Task: estimate the r2SCAN+U result for Cs$_{2}$F$_{6}$W (P$\bar{3}$m1).
Answer: Cs 5p orbital occupancy per atom 6.0, Cs 5p-band center vs. VBM (occupied states) -7.55 eV, W 5d orbital occupancy per atom 3.3, W 5d-band center vs. VBM (occupied states) -3.96 eV, F 2p orbital occupancy per atom 5.6 and F 2p-band center vs. VBM (occupied states) -4.82 eV

Task: estimate the r2SCAN result for Ag3IrF8 (C2).
Answer: Ag 4d orbital occupancy per atom 9.8, centroid of the occupied Ag 4d PDOS (E$_{F}$ = 0) -1.74 eV, Ir 5d orbital occupancy per atom 6.4, centroid of the occupied Ir 5d PDOS (E$_{F}$ = 0) -3.72 eV, F 2p orbital occupancy per atom 5.6 and centroid of the occupied F 2p PDOS (E$_{F}$ = 0) -4.64 eV